Formula & Space group & System & Method & Remark & Result \\
\hline
the gas-phase dissociative electron attachment e⁻ + LaCl2(OSiMe3) → LaCl2⁻ + OSiMe3 & - & - & B2GP-PLYP-D3(BJ)//ωB97X-D3(BJ) & not checked against measurements & thermochemical threshold Eth(0 K) 4.52 eV \\
the reaction Hf(NH3)I2* → Hf(NH2)(HI)I* on Hf/N-terminated HfN(100) & - & - & harmonic transition-state theory on optB88-vdW//rev-vdW-DF2 & the same calculation in rev-vdW-DF2 missed its lab check on barriers; only an estimate, as no saddle converged & log10 of the rate constant of the forward reaction in s⁻¹ at 200 °C -1.5; log10 of the rate constant of the forward reaction in s⁻¹ at 300 °C 1.0; log10 of the rate constant of the forward reaction in s⁻¹ at 400 °C 2.8; log10 kb(300 °C) in s⁻¹, backward reaction 11.1 \\
amorphous Ga-Zn oxide (Ga:Zn = 1:2) & - & O atom (bonded to 3 Zn; 3.26 Å from the defect) at interstitial H (charge +1; as a hydroxyl; nearest metals Zn at 2.3 Å, Zn at 2.4 Å, Ga at 2.6 Å, Zn at 2.7 Å and Zn at 3.1 Å) & DFT-r2SCAN & not checked against measurements; a learned potential made the glass; includes a lasting rearrangement of the glass; without the cell's charged background, about 0.2 eV higher per unit of positive charge; with the core hole its sign may differ & initial-state chemical shift of the O 1s binding energy from its mean in the defect-free film -0.50 eV; initial-state chemical shift of the O 1s XPS binding energy from the same atom's defect-free value 0.00 eV \\
alpha-gallium mononitride & - & In_Ga-B_Ga, charge +1, spin 1/2, about C1 symmetry, nucleus: Ga with 4 N at 1.93 to 1.95 Å, 1.93 Å from the atom with the most spin, the lower in isotropic coupling's size of 2 such & PBEsol on HSE06 geometries & - & ⁶⁹Ga quadrupole coupling constant 11.0 MHz; integrated spin magnetization in the atom's Voronoi volume -0.001 electrons \\
H-covered In0.25Ga0.75N(0001) & - & reaction H* + H* → H2(g) (recombinative desorption) at two neighbouring top atoms (Ga-H and Ga-H), H on three top atoms in four, 1.11 nm² cell & HSE06-D3(BJ)//r²SCAN+rVV10 & r2SCAN+rVV10 missed its lab check on barriers; one random arrangement of the alloy & activation energy barrier (Ea) 2.57 eV; reverse barrier from the adsorbed products 0.35 eV \\
InP(110) (clean surface) & - & reaction In(CH3)3(g) → In(CH3)2* + CH3* (dissociative adsorption; In(CH3)2 goes to the P atom and CH3 to the In atom) at two top atoms that face each other across a trough (bare In and bare P), simulation box cross-sectional area: 1.47 nm2 & RPBE//r²SCAN+rVV10 & r2SCAN+rVV10 missed its lab check on barriers; a barrierless path may exist; a higher saddle may lie on the way; a lower path may exist; the saddle covers only a later part of the step; the saddle may be that of another motion & activation barrier from the start of the path 0.08 eV; energy of the activated complex with the isolated reactants taken as zero -0.13 eV \\
bixbyite diindium trioxide & Ia-3 & V_In-Ga_In, ground-state configuration in each charge state & DFT-r2SCAN & the supercell may bias an open shell's anisotropy; not checked against measurements & min. slope of formation energy vs. (001) biaxial tensile strain across orientational variants of the defect, charge 0 57 meV/%; (dE_f/dε_∥)_max over orientations, (001) biaxial strain, tension positive, q = 0 79 meV/%; dE_f/dε for uniaxial stress ∥ [110] (ε > 0 in tension, q = 0, min. over orientations) -22 meV/%; highest slope of formation energy vs. tensile strain among defect orientations, uniaxial stress along [110], charge 0 73 meV/% \\
initially bare Al(111), then modified (added O: 10.9 per nm²) & - & recoil ejection of Al from the surface, kick along the outward normal to the Al atom, which has 9 Al-Al and 3 Al-O bonds to the surface and lies 0.68 Å below the highest atom, 0.83 nm² cell at 0 K, one trajectory after a recoil of 9.519 eV & r²SCAN molecular dynamics & - & potential energy change at 6.62 fs 0.57 eV; potential energy change at 13.46 fs 0.78 eV; potential energy change at 19.24 fs 1.01 eV; potential energy change at 26.53 fs 2.76 eV; potential energy change at 33.54 fs 3.85 eV; potential energy change at 43.32 fs 4.36 eV \\
rutile SnO2 & P42/mnm & N on O's site next to N on O's site, charge 0, spin 1, about C2h symmetry, nucleus: Sn with 5 O at 2.04 to 2.08 Å and 1 N at 2.11 Å, 2.11 Å from the atom with the most spin, mean of 4 alike & r²SCAN on HSE06 geometries & the isotropic part lacks core polarization & isotropic ¹¹⁹Sn hyperfine coupling constant A_iso 187 MHz; A_dip(¹¹⁹Sn) (A∥ = A_iso + 2A_dip) 5.32 MHz \\
a-SiCN:H with 21 at.% H (modeled as Si46N32C26H28) & - & reaction Si-H + HCl → Si-Cl + H2 of one molecule with one Si-H bond, single 1.5 Å bond chosen as typical, d(Si–H) = 1.50 Å and d(Si–C) = 1.78, 1.82, 1.97 Å at the attacked Si, leaving H coordinated to 1 Si & rev-vdW-DF2 on r²SCAN+rVV10 geometries & the same calculation in r2SCAN+rVV10 missed its lab check on reaction energies; the glass is a bond-switching model; this glass's gap and easiest reactions may be those of defects & ΔE_rxn (vs. free molecule + empty glass, by-product removed to the gas phase, negative = favourable) -0.99 eV \\
quartz (silicon(IV) oxide) & P3221 & Zr_Si-Hf_Si, charge -1, spin 1/2, about C1 symmetry, nucleus: Hf with 4 O at 1.92 to 1.95 Å, part of the defect, 3.06 Å from the atom with the most spin & DFT-HSE06 & a lower, rearranged state exists & integrated spin magnetization in the atom's Voronoi volume 0.217 electrons; site-projected net spin of s character (PAW sphere) 0.004 electrons; integrated p spin density inside the atomic PAW sphere 0.009 electrons; d-orbital spin population in the atom's PAW sphere 0.098 electrons \\
splitting of Co(CH2CHCH2)(CO)3* into Co(CO)3* + CH2CHCH2* on the mixed cobalt/silicon-terminated CoSi2(110) surface & - & - & harmonic transition-state theory on r²SCAN+rVV10//rev-vdW-DF2 & the same calculation in rev-vdW-DF2 missed its lab check on barriers; an adsorbed state has a lower form, perhaps behind a barrier; the path may rise further; only an estimate, as no saddle converged; further bonds break past the saddle & log10 of the rate constant of the forward reaction in s⁻¹ at 200 °C 10.8; log10 of the rate constant of the forward reaction in s⁻¹ at 300 °C 11.0; log10 of the rate constant of the forward reaction in s⁻¹ at 400 °C 11.2 \\
product complex of the gas-phase ligand exchange Ga(CH3)3 + Al(N(CH3)2)3 → Ga(N(CH3)2)(CH3)2 + Al(N(CH3)2)2(CH3) & - & calculated as a singlet & ωB97X-D3(BJ) & - & Ga–C distance (bond broken in the reaction) 3.90 Å; Ga-C Mayer bond order (bond broken by the reaction) 0.00; Al–N distance (bond broken in the reaction) 1.96 Å; Al-N Mayer bond order (bond broken by the reaction) 0.63; d(Ga–N) for the bond formed by the reaction 2.03 Å; Mayer bond order for the gallium–nitrogen bond established in the course of the reaction 0.58 \\
bulk Fe crystal & Im-3m & etch reaction Fe(s) + 2 CH3COOH(g) → Fe(CH3COO)2(g) + H2(g) & r²SCAN+rVV10 & its electronic state is in doubt & overall reaction energy per atom removed 0.90 eV \\
substitutional Sc replacing one Si atom at a depth of 5.4 Å beneath the Si-terminated C49-TiSi2(021) surface & - & lattice parameters a < c < b & RPBE on rescaled rev-vdW-DF2 geometries & the same calculation in rev-vdW-DF2 missed its lab check on pure metals; the real surface would probably be partly covered by its own adatoms & energy to replace one silicon atom with scandium using the elemental solids as reservoirs 1.13 eV \\
2×1-reconstructed (100) face of germanium with one hydrogen atom chemisorbed on every dimer atom & - & band of the symmetric N-C stretch of CH3 bonded to N (3 modes per cell) at the reacting site after the step Ge-H* + Hf(NMe2)4 → Ge-Hf(NMe2)3* + HNMe2, computational cell 1.3 nm² in area & DFT-PBEsol & not checked against measurements; the product may have lower forms; rough, from few k-points & IR intensity per cell summed over both in-plane directions 320 km/mol \\
an extra Bi atom in amorphous Ta4N5 & - & relaxed from the largest voids, mean over sites & PBEsol on r²SCAN geometries & the same calculation in r2SCAN missed its lab check; a learned potential made the glass; an estimate, as the glass settled further at some sites; single hops understate the barrier to diffusion & solution energy at the saddle point of the lowest-barrier hop, relative to bulk Bi 4.68 eV \\
2H-MoSe2:C (P63/mmc, [C] = 6.7×10²⁰ cm⁻³, 2.08% of Se sites) & - & layered bulk, neutral dopants in a periodic supercell, undoped r2SCAN+rVV10 lattice parameters, without SOC & TASK on r²SCAN+rVV10 geometries & not checked against measurements; other states lie between the host-like edges & calculated dopant-induced band-gap change ΔEg between host-derived band edges 0.133 eV \\
ScAl & Pm-3m & free-standing 1.18 nm thick (100) film, 7 atomic layers, both faces Al-terminated, 300 K, current along [011] & RPBE on rescaled r²SCAN geometries & not checked against measurements & ballistic conductance divided by width (Gb/W) 6.18 G₀/nm; ballistic conductance per unit area 0.401 ×10¹⁵ S/m²; Sharvin conductance per unit area relative to the bulk value 1.03; bulk-normalized conductivity (CRTA, same τ as bulk) 1.09 \\
Co diffusion along the Σ5 (001) twist grain boundary in fcc Cu & - & - & DFT-r2SCAN & this method missed its lab check & energy of the segregated solute minus that at its most stable site in bulk Cu -0.06 eV \\
elementary step Ir(CH2CHCH2)(CO)3* → Ir(CH2CCH2)(CO)3* + H* on H-covered Ir(211) with 5.5 preadsorbed H atoms per nm² & - & slab area 1.82 × 10⁻¹⁴ cm² per cell & harmonic transition-state theory on RPBE//rev-vdW-DF2 & an adsorbed state may be short-lived; it may split as it lands; may be too fast, as any rise to the separated fragments isn't counted & log10 of the rate constant of the forward reaction in s⁻¹ at 200 °C 5.6; log10 of the rate constant of the forward reaction in s⁻¹ at 300 °C 6.7; log10 of the rate constant of the forward reaction in s⁻¹ at 400 °C 7.5 \\
first transition state (TS1) of aqueous Si–N bond cleavage by H2O, assisted by NH3, in the Si(OH)3-NHSi(OH)3 cluster model of silicon nitride & - & 3 further explicit waters, etchant at 1 mol/L, associative path; at this point: Si-O forms and H transfer & ωB97M-V/SMD//B3LYP-D4 & - & Wiberg bond order (WBO) of the silicon–nitrogen bond to the leaving group 0.74; q_IAO(central Si) 1.84 e; intrinsic atomic orbital (IAO) charge of the departing nitrogen -1.21 e; forming-bond Si–O Wiberg index 0.29 \\
gas-phase dissociation TeMe(OtBu)⁺ → Te(OtBu)⁺ + CH3 & - & - & ωB97M-V//ωB97X-D3(BJ) & not checked against measurements & ΔE of dissociation at 0 K 2.71 eV \\
gaseous ScOCl & - & name: chlorooxoscandium & binary-encounter-Bethe (BEB) theory on G0W0 levels//ωB97X-D3(BJ) & not checked against measurements & electron-impact TICS at 100 eV 9.21 Å²; electron-impact TICS at 200 eV 7.39 Å²; electron-impact TICS at 500 eV 4.39 Å²; electron-impact TICS at 1000 eV 2.68 Å² \\
Y-substituted Zn0.67Mg0.33O in the rocksalt structure (cation-site occupancy: 12.5% Y, 6.25% compensating vacancies) & - & zero pressure, one Zn23Mg16Y6O48 SQS & HSE06 on r²SCAN+rVV10 geometries & not checked against measurements & VBM position with the wurtzite VBM as zero, anion-aligned 0.35 eV; LUMO level relative to the wurtzite phase's LUMO, aligned at the anions 0.67 eV \\
amorphous In-Zn oxide (In:Zn = 1:3) & - & Zn atom (bonded to 4 O; 3.31 Å from the defect) at an O vacancy with one H 3.4 Å away (charge -1; as H on metal; the missing O was bonded to 3 In and 1 Zn; the metals nearest to the vacant site are In at 1.7 Å, Zn at 2.0 Å, Zn at 2.2 Å, Zn at 2.7 Å and Zn at 3.0 Å) & DFT-r2SCAN & such values missed their lab check; a learned potential made the glass; it may ionize in a larger cell; metals trap two of the electrons, and in HSE06 such forms are almost never as stable as charge +1 & ⁶⁷Zn NMR quadrupolar coupling parameter C_Q 15.9 MHz; asymmetry parameter η of the electric field gradient tensor 0.77 \\
aqueous oxidation of the Ge-Ge bond of Ge(OGeH3)2(GeH3)-GeH3 (a cluster model of germanium under its native oxide) by peracetic acid & - & 1 M etchant, +3 explicit H2O, multi-step oxidation & r²SCAN-D4/SMD//B3LYP-D4 & this method missed its lab check & Gibbs free energy of the reactant complex relative to the separated reactants at 25 °C 10.9 kJ mol⁻¹; free energy of activation from the separated reactants to the first transition state at 25 °C (Ge–O bond formation with 4 hydrogen transfers) 58.6 kJ mol⁻¹; ΔG(INT) vs. separated reactants (adduct, 25 °C) 31.5 kJ mol⁻¹; G(TS2) − G(separated reactants), 2 Ge–O bonds form, Ge–Ge breaks, O–O breaks, 25 °C 54.4 kJ mol⁻¹; ΔGPC relative to isolated reactants (T = 25 °C) -360.1 kJ mol⁻¹ \\
wurtzite aluminium nitride & - & S_N-B_Al, ground-state configuration in each charge state & DFT-HSE06 & not checked against measurements & shift of the defect formation energy on -1.5% hydrostatic volume change, q = -1, Fermi level pinned at the valence band maximum 131 meV; shift of the defect formation energy on +1.5% hydrostatic volume change, q = -1, Fermi level pinned at the valence band maximum -134 meV; formation energy at -2% (001) biaxial strain relative to the unstrained crystal, charge state -1, Fermi level at the valence band maximum 386 meV; formation energy at +2% (001) biaxial strain relative to the unstrained crystal, charge state -1, Fermi level at the valence band maximum -445 meV; ΔE_form (-1% strain, uniaxial stress ∥ [100], q = -1, EF at VBM, most stable orientation) -7 meV; ΔE_form (+1% strain, uniaxial stress ∥ [100], q = -1, EF at VBM, most stable orientation) -119 meV \\
amorphous 3:2:1 indium-gallium-zinc oxide & - & O atom (bonded to 1 In, 1 Ga and 1 Zn; 3.96 Å from the defect) at interstitial H (charge +1; as a hydroxyl; nearest metals Zn at 2.3 Å, Ga at 2.4 Å, In at 2.6 Å, Ga at 3.0 Å and In at 3.0 Å) & DFT-r2SCAN & such values missed their lab check; a learned potential made the glass; the sign means little, as η is near 1 & NQCC C_Q for ¹⁷O -3.88 MHz; asymmetry parameter η of the electric field gradient tensor 0.97 \\
adsorbate-free W(110) & - & C atom (bonded to O and 2 C, and to W of the surface; one of 2 alike) of intact adsorbed hexafluoroacetylacetone (enol), surface concentration Γ = 0.88 nm⁻² & PBEsol ΔSCF on r²SCAN+rVV10 geometries & not checked against measurements & core-level C 1s binding-energy shift (relative to C bonded to O and 2 C in gaseous Hhfac, a mean over 2 such atoms, after adding the adsorbate-free surface's work function) -3.67 eV \\
monoclinic hafnium(IV) oxide & P21/c & S_O-La_Hf, ground-state configuration in each charge state & DFT-HSE06 & not checked against measurements & ΔV_rel (q = +1, EF = EV) 19.3 Å3; trace of the relaxation volume tensor for q = +1, EF at the CBM 19.4 Å3; gradient of formation energy against tensile biaxial strain, (001) plane, charge +1, p-type limit (EF at VBM) -488 meV/%; strain derivative of the defect formation energy under uniaxial tension along [100], charge state +1, Fermi level at the VBM -138 meV/% \\
TiN(001)/m-ZrO2(010)/TiN(001) (+5.5 O/nm²) & - & O atom (bonded to 2 Zr at 1.91 to 2.05 Å with an angle of 139°; 1.6 Å from the defect's centre; 2.6 Å into the monoclinic ZrO2(010) from the electrode's outer plane) at an O vacancy (4.2 Å into the monoclinic ZrO2(010) from the electrode's outer plane) in a stack & LAK ΔSCF on r²SCAN geometries & atoms' shifts narrowly missed their lab check; one small model of the interface & O 1s BE shift vs. the same atom without the defect 0.66 eV \\